{"formula": "Na₃Ce₃SnS₈", "sg": "R3̄m", "xc": "r2SCAN+rVV10", "DOS at EF [per eV per atom]": 0.65}
{"formula": "CaPtGe₂Si", "sg": "I4mm", "xc": "r2SCAN", "distance between the nearest platinum and silicon atoms [Å]": 2.32, "distance between the nearest platinum and germanium atoms [Å]": 2.51, "distance between the nearest calcium and silicon atoms [Å]": 3.25}